Relaxed structures from a DFT study of interstitial C near the interface of SiO2 on 4H-SiC(1-100)

They can include metastable forms and reference structures, such as a clean host or a free molecule. Learned potentials proposed many of the starting structures, and made any amorphous part.

A periodic cell (C161H8O138Si224, charge +2), relaxed in HSE06:
531
Lattice="12.3112 10.0772 0 -12.3112 10.0772 0 -0.1149 0.7693 25.09" pbc="T T T"
Si -4.696 5.178 0.185
C -4.571 7.082 0.237
C 7.705 7.067 0.222
C -7.711 7.201 0.157
C 1.461 7.204 0.236
H -9.268 10.028 0.172
H 3.005 10.045 0.189
Si 4.519 15.362 0.176
C 1.491 17.267 0.239
Si -1.58 5.169 0.343
Si 1.454 5.326 0.316
Si 4.542 5.377 0.291
C 4.567 7.236 0.261
Si -4.669 15.231 0.287
Si -1.589 15.223 0.344
Si 1.473 15.377 0.32
C -1.63 17.113 0.273
C -1.588 7.063 0.356
C 6.069 14.653 1.043
Si 3.049 2.811 1.109
C -3.164 4.554 1.126
C 3.034 4.706 1.149
Si -9.258 7.767 1.137
Si -6.161 7.779 1.077
Si 6.157 7.787 1.129
Si 6.089 12.767 1.138
Si 3.019 12.871 1.136
C -6.258 14.665 1.081
Si -0.062 17.843 1.123
Si -3.126 2.709 1.231
Si -0.021 2.66 1.15
C -0.02 4.551 1.16
Si -3.113 7.771 1.217
Si -0.059 7.781 1.194
Si 3 7.795 1.182
Si 9.196 7.761 1.186
C -9.27 9.637 1.198
C -6.152 9.667 1.175
C -3.13 9.667 1.196
C -0.088 9.655 1.205
C 3.027 9.653 1.214
C 6.164 9.66 1.175
C 9.188 9.658 1.187
Si -0.026 12.741 1.17
Si -6.221 12.766 1.161
C -3.153 14.629 1.19
C -0.031 14.629 1.166
C 3.027 14.763 1.189
C -0.082 19.725 1.189
Si -3.129 12.781 1.26
C 1.54 2.104 1.995
Si -10.813 10.277 2.036
Si -7.726 10.284 2.033
Si 4.583 10.296 2.039
C -7.77 12.19 2.007
C 1.518 12.182 2.041
C 4.546 12.187 2.01
C -1.566 2.089 2.067
Si -4.655 10.275 2.107
Si -1.599 10.275 2.113
Si 1.481 10.294 2.061
Si 7.666 10.279 2.105
Si 10.723 10.27 2.1
C -4.687 12.175 2.084
C -1.571 12.167 2.089
C 7.631 12.171 2.065
Si -6.207 5.221 2.875
Si -3.137 5.221 2.918
Si -0.039 5.213 2.945
Si 6.099 5.232 2.923
C -6.172 7.121 2.863
C -0.036 7.112 2.945
C 6.136 7.125 2.896
C 3.031 7.152 2.943
Si -0.041 15.29 2.945
C -3.116 17.197 2.942
C -0.052 17.19 2.899
C 3.047 17.223 2.918
Si 3.038 5.271 2.959
C -3.107 7.116 2.958
Si -3.125 15.301 2.952
Si 3.039 15.336 2.953
Si -1.572 2.711 3.832
Si 1.514 2.712 3.802
C -4.672 4.601 3.799
C -1.588 4.598 3.81
C 1.507 4.603 3.824
C 4.57 4.609 3.811
Si -4.654 7.741 3.82
Si -1.572 7.741 3.848
Si 7.663 7.747 3.831
Si -7.716 7.757 3.79
Si 1.492 7.76 3.845
Si 4.588 7.767 3.81
C -10.818 9.645 3.81
C -7.722 9.648 3.806
C 1.491 9.646 3.831
C 4.587 9.651 3.813
Si -7.749 12.791 3.806
Si -4.665 12.789 3.845
Si 1.505 12.797 3.826
Si 4.566 12.796 3.805
Si 7.647 12.791 3.831
C -4.672 14.679 3.815
C -1.582 14.677 3.832
C 1.501 14.686 3.838
C 4.58 14.684 3.805
Si -1.571 17.819 3.828
Si 1.497 17.831 3.803
C -4.648 9.63 3.856
C -1.58 9.629 3.864
C 7.663 9.633 3.853
C 10.732 9.63 3.851
Si -1.571 12.789 3.851
Si -0.034 0.191 4.717
C -0.028 2.089 4.694
Si -9.271 10.264 4.696
Si -6.193 10.269 4.713
Si -3.112 10.265 4.744
Si -0.038 10.271 4.736
Si 3.039 10.273 4.71
Si 6.118 10.274 4.717
Si 9.202 10.268 4.736
C -9.276 12.162 4.691
C -6.208 12.164 4.691
C -3.115 12.163 4.722
C -0.032 12.167 4.72
C 3.038 12.167 4.703
C 6.108 12.165 4.691
C 9.197 12.164 4.711
Si -4.658 5.231 5.587
Si -1.579 5.23 5.595
Si 1.501 5.232 5.614
Si 4.579 5.234 5.595
C -7.719 7.128 5.571
C -4.647 7.122 5.591
C -1.567 7.12 5.613
C 1.503 7.125 5.615
C 4.589 7.13 5.582
C 7.666 7.124 5.597
Si -4.655 15.31 5.601
Si -1.572 15.309 5.607
Si 1.5 15.311 5.616
Si 4.584 15.309 5.585
C -1.568 17.2 5.6
C 1.501 17.205 5.589
Si -0.037 2.71 6.475
Si 3.036 2.708 6.467
C -3.112 4.599 6.477
C -0.046 4.599 6.488
C 3.045 4.599 6.49
Si -6.183 7.748 6.472
Si -3.107 7.747 6.494
Si -0.037 7.746 6.512
Si 3.05 7.748 6.492
Si 6.129 7.752 6.479
C -9.27 9.634 6.47
C -6.183 9.635 6.477
C -3.098 9.635 6.508
C -0.032 9.634 6.505
C 3.042 9.636 6.484
C 6.125 9.638 6.484
C 9.21 9.637 6.5
Si -6.193 12.785 6.461
Si -3.103 12.787 6.498
Si -0.036 12.789 6.494
Si 3.037 12.788 6.479
Si 6.119 12.786 6.463
Si 9.204 12.788 6.489
C -6.197 14.674 6.464
C -3.107 14.677 6.484
C -0.042 14.678 6.502
C 3.047 14.679 6.493
C 6.115 14.673 6.463
Si -3.102 17.826 6.491
Si -0.034 17.825 6.495
Si 3.051 17.822 6.473
C -0.033 19.713 6.487
C 1.492 2.081 7.347
Si -7.727 10.261 7.347
C -7.73 12.157 7.317
C -4.652 12.16 7.347
C 4.583 12.159 7.331
C 7.66 12.161 7.35
C -1.563 2.092 7.384
Si -10.808 10.264 7.367
Si -4.642 10.266 7.369
Si -1.559 10.269 7.404
Si 1.505 10.266 7.386
Si 4.583 10.264 7.363
Si 7.669 10.269 7.37
Si 10.75 10.271 7.389
C -1.561 12.168 7.399
C 1.495 12.16 7.367
C -6.169 7.117 8.238
C 6.143 7.12 8.243
Si -6.19 15.305 8.233
Si 6.119 15.303 8.235
Si -3.105 5.23 8.26
Si -0.051 5.227 8.277
Si 3.052 5.225 8.279
C -3.099 7.123 8.265
C -0.037 7.119 8.29
C 3.06 7.119 8.272
Si -3.099 15.308 8.264
Si -0.046 15.304 8.286
Si 3.051 15.301 8.284
C -3.097 17.201 8.263
C -0.036 17.197 8.278
C 3.058 17.195 8.259
Si 1.487 2.697 9.117
C -4.657 4.596 9.096
C 1.49 4.587 9.138
Si -7.692 7.73 9.133
Si -4.637 7.748 9.144
Si 4.62 7.734 9.144
Si 7.677 7.751 9.143
C -10.808 9.628 9.142
C -7.715 9.614 9.107
C -4.629 9.633 9.135
C 4.593 9.617 9.128
C 7.681 9.636 9.138
Si -7.72 12.782 9.071
Si -4.648 12.786 9.114
Si 1.489 12.774 9.14
Si 4.589 12.782 9.088
Si 7.661 12.787 9.12
C -4.654 14.673 9.088
Si 1.514 17.819 9.146
Si -1.559 2.714 9.176
C -1.586 4.605 9.202
C 4.607 4.595 9.159
Si -1.579 7.749 9.184
Si 1.514 7.743 9.159
C -1.545 9.638 9.182
C 1.506 9.629 9.164
C 10.76 9.639 9.164
Si -1.555 12.79 9.189
C -1.58 14.682 9.211
C 1.49 14.664 9.156
C 4.606 14.67 9.168
Si -1.576 17.827 9.175
C -9.259 12.122 9.899
C -6.203 12.145 9.942
C 3.053 12.121 9.93
Si -9.248 10.225 9.993
Si 3.059 10.225 10.028
Si -6.182 10.262 9.977
Si -3.092 10.274 10.036
Si 6.13 10.266 9.991
Si 9.221 10.277 10.033
C 6.108 12.149 9.962
C -3.115 12.156 10.008
C 9.197 12.159 10.01
C -0.013 2.095 10.092
Si -0.01 10.268 10.102
C -0.011 12.174 10.12
Si -0.017 20.347 10.069
Si -4.663 5.233 10.845
Si -4.657 15.31 10.832
Si 1.49 5.231 10.904
C -7.645 7.107 10.917
C -4.629 7.132 10.924
C 1.524 7.122 10.935
C 4.669 7.111 10.927
C 7.687 7.133 10.923
Si 1.486 15.307 10.925
C 1.523 17.198 10.924
Si 4.654 5.217 10.971
Si -1.593 5.255 11.01
C -1.596 7.148 10.987
Si -1.587 15.331 11.017
Si 4.648 15.291 10.982
C -1.591 17.226 10.98
Si -9.27 12.773 11.597
Si 3.039 12.764 11.634
C 3.041 4.584 11.729
C -6.169 9.674 11.74
Si -6.24 12.749 11.693
Si 6.069 12.752 11.718
C -3.19 4.565 11.783
Si 3.117 7.691 11.779
Si -6.136 7.8 11.812
Si -0.027 7.753 11.813
Si 6.182 7.803 11.815
C -9.226 9.563 11.769
C 3.08 9.562 11.82
C -3.083 9.693 11.821
C 6.147 9.676 11.754
C 9.232 9.695 11.821
Si -3.097 12.76 11.777
Si 9.213 12.764 11.781
C -6.097 14.623 11.84
C -3.185 14.639 11.769
C 3.037 14.653 11.751
Si -0.022 17.838 11.796
Si 3.115 17.766 11.764
Si -3.126 17.896 11.847
Si -0.005 2.745 11.906
C -0.036 4.638 11.898
Si -3.134 7.818 11.856
C 0.005 9.617 11.907
Si -0.007 12.824 11.94
C 6.209 14.626 11.865
C -0.044 14.724 11.942
C -0.005 19.702 11.864
C 1.623 2.046 12.642
Si -7.713 10.275 12.629
Si -4.658 10.331 12.642
Si 7.66 10.334 12.65
C -7.791 12.165 12.574
C -4.703 12.194 12.611
C 4.522 12.164 12.616
C 7.612 12.197 12.627
C -1.569 2.085 12.695
Si -10.723 10.218 12.665
Si 4.607 10.273 12.659
C 1.619 12.114 12.69
C -1.578 12.159 12.707
Si 1.589 10.203 12.758
Si -1.542 10.287 12.772
Si 10.779 10.292 12.761
O -3.613 4.937 13.139
O -3.605 15.009 13.124
O 3.289 6.919 13.233
O 3.287 16.991 13.215
O -0.081 7.074 13.307
O -0.068 17.19 13.302
Si 2.998 5.326 13.434
O -5.929 7.491 13.44
O 6.396 7.497 13.445
O -3.341 7.565 13.485
Si -5.143 14.507 13.493
Si 7.162 14.516 13.531
Si 2.994 15.403 13.453
O -3.322 17.638 13.478
Si 0.095 5.476 13.578
Si 0.084 15.599 13.626
H -1.634 2.475 13.719
H -1.658 12.54 13.734
O 2.131 2.514 13.926
O -4.99 12.898 13.853
O 7.33 12.9 13.872
H -7.673 9.822 14.033
O 2.126 12.608 13.964
H 4.666 9.812 14.061
Si -8.54 12.848 14.109
O 1.571 5.235 14.17
O -10.529 9.698 14.189
O -4.705 9.728 14.156
O 7.629 9.724 14.166
Si 3.766 12.845 14.16
O 1.567 15.332 14.195
O 4.007 4.395 14.312
Si -4.658 8.103 14.295
Si 7.674 8.098 14.288
O 1.803 9.713 14.316
O -1.459 9.812 14.336
O 10.869 9.825 14.336
O 3.997 14.471 14.348
O -0.904 4.985 14.746
O -5.645 15.174 14.839
O -5.645 5.076 14.904
O -0.907 15.232 14.853
O 4.178 12.128 15.531
O -8.097 12.161 15.478
Si -10.451 8.997 15.634
O 2.882 17.809 15.737
O 2.813 7.67 15.849
Si 1.797 8.951 15.753
Si -1.037 19.496 15.845
O -4.656 7.842 15.89
O 7.704 7.833 15.89
Si -1.087 9.432 15.861
O 0.25 8.504 15.978
O 0.329 18.638 15.961
Si -0.951 4.713 16.332
Si -0.91 14.795 16.407
Si -6.136 15.188 16.366
Si 6.16 15.166 16.437
O 5.138 6.349 16.462
O -1.243 13.214 16.468
O -1.344 3.158 16.583
O -2.365 8.795 16.583
O 5.116 16.406 16.564
O -2.229 18.685 16.56
O -9.927 10.104 16.704
O -0.695 10.733 16.708
O 11.492 10.731 16.756
Si 4.049 7.432 16.886
Si -8.28 7.478 16.869
Si -8.053 12.889 16.918
O -2.129 5.609 16.96
O 2.325 9.929 16.97
Si 4.257 12.819 16.989
O -6.75 13.819 16.964
O 5.566 13.758 17.003
O 3.026 3.842 17.136
O 0.499 4.941 17.06
Si 8.616 8.341 17.137
O 0.542 15.008 17.136
Si -3.824 8.455 17.169
O 4.711 8.916 17.151
O -7.627 8.966 17.154
O 3.056 13.868 17.235
O -4.799 15.335 17.214
O -2.091 15.548 17.215
O -4.815 5.207 17.315
Si -0.56 12.12 17.44
Si -0.583 2.045 17.469
O 0.962 2.446 17.668
Si -8.658 10.121 17.719
O 0.981 12.504 17.725
Si 1.566 3.946 17.786
O 8.004 9.807 17.75
Si -3.42 5.682 17.926
O -4.589 9.715 17.887
Si 3.687 9.984 17.865
O -8.055 11.614 17.924
Si 1.588 13.996 17.874
O 4.257 11.51 17.994
Si -3.478 15.631 18.039
O 3.221 17.165 18.224
O 3.431 6.936 18.314
O -3.639 7.254 18.267
O -3.646 17.274 18.309
O -1.245 12.164 18.892
O -1.185 2.038 18.971
Si 8.435 10.651 19.049
O -3.113 4.654 19.158
O -9.145 9.592 19.175
O -3.481 14.508 19.23
O 1.758 4.391 19.331
O 3.5 9.316 19.373
Si -4.4 10.236 19.439
O 8.195 12.211 19.411
O 1.795 14.422 19.414
Si -9.047 8.013 19.554
O -2.846 9.808 19.632
O 9.699 9.871 19.571
Si 3.075 7.751 19.655
O -4.489 11.888 19.715
O 1.506 7.741 19.952
Si -3.524 3.541 20.24
O -7.599 7.749 20.205
C 6.916 10.123 20.244
Si -3.764 13.28 20.297
O -5.431 9.354 20.38
O 1.977 17.718 20.432
O -0.999 8.038 20.534
Si -1.022 12.188 20.491
O -0.717 18.215 20.463
Si -0.965 2.142 20.57
Si 1.183 4.358 20.828
Si -1.83 9.407 20.803
Si -1.69 19.455 20.832
O 3.776 6.917 20.898
O 6.011 9.959 20.862
Si 1.179 14.396 20.901
O 0.295 3.024 21.021
Si 0.373 7.334 21.019
Si -6.275 8.108 21.047
O -0.818 10.661 21.009
O -2.405 12.809 21.03
O 0.191 13.118 21.006
O -2.305 2.902 21.078
O 0.321 5.707 21.092
O 0.357 15.794 21.108
Si 0.561 17.402 21.118
O -5.41 6.74 21.223
O 11.46 10.72 21.183
O -4.43 4.316 21.347
O -4.528 14.046 21.523
O 6.1 5.815 21.66
O 2.447 4.212 21.881
O 9.434 8.988 21.863
O -2.836 9.171 22.039
O 2.408 14.2 21.97
Si -4.51 5.757 22.147
Si 4.783 6.586 22.099
O -3.602 16.605 22.121
O -3.094 6.559 22.344
Si -4.756 15.446 22.281
O 0.731 7.907 22.478
O -6.821 8.403 22.531
O 0.604 17.971 22.616
O 5.233 7.985 22.715
Si -3.234 17.958 22.989
Si -3 8.002 23.106
O -9.377 8.978 23.112
O 2.905 9.072 23.207
Si 2.702 4.578 23.417
O 4.07 5.686 23.459
Si 2.728 14.584 23.509
Si 1.356 8.819 23.64
Si -7.843 8.953 23.626
O -4.983 5.506 23.69
Si 4.413 8.934 23.735
O -11.543 10.308 23.693
O 0.691 10.307 23.671
O 5.101 10.4 23.669
Si 1.417 18.875 23.657
O -7.371 10.522 23.767
O 4.077 15.497 23.759
O 1.461 5.478 23.888
O 7.771 8.235 23.914
O 10.5 10.935 23.905
O -4.685 11.012 23.883
O -1.845 10.985 23.915
O 7.678 10.989 23.861
O -4.905 15.346 23.884
O 1.446 15.5 23.917
O -1.912 18.092 23.934
H -1.64 5.529 24.018
O -1.679 8.169 24.041
O -4.356 8.285 23.972
H -1.718 15.54 24.026
O 3.003 3.414 24.507
Si -0.321 1.048 24.572
Si -0.361 11.138 24.583
Si -6.156 11.211 24.577
Si 6.207 11.177 24.571
Si -3.265 11.312 24.627
Si 9.088 11.297 24.625
O 2.852 13.34 24.582
O -0.079 2.668 24.754
O -0.102 12.747 24.782
O -6.372 12.823 24.766
O 5.948 12.775 24.752
O -3.244 12.93 24.845
O 9.096 12.915 24.819
